Calculated properties

1. La3Pd2Cu9 in Immm, element: Pd: r2SCAN, initial state alone average Pd 3d5/2 binding energy in the initial-state approximation 335.66 eV, site-to-site spread (max − min) of Pd 3d5/2 binding energies in the initial-state approximation 0.00 eV